Si dangling bond back-bonded to two O atoms and one Si atom near the SiO$_{2}$/Si$_{0.75}$Ge$_{0.25}$(110) interface (Si$_{0.75}$Ge$_{0.25}$ strained to Si), 1.4 Å into the amorphous SiO2 from interface 1, total charge 0, reaction: Si-H → H in one of that atom's back bonds
functional: r²SCAN + transition-state theory with a kT/h prefactor
remark: one path at one site in one model; the bonds that change differ from those named; a lower spin state wasn't relaxed; the same calculation in HSE06 missed its lab check
log10 of the zero-point-energy-corrected forward reaction frequency in Hz (s⁻¹) at 125 °C: -19.5
log10 of the zero-point-energy-corrected forward reaction frequency in Hz (s⁻¹) at 400 °C: -6.0
decadic logarithm of the ZPVE-corrected rate constant of the reverse reaction in s⁻¹ at 125 °C: 2.4
decadic logarithm of the ZPVE-corrected rate constant of the reverse reaction in s⁻¹ at 400 °C: 6.9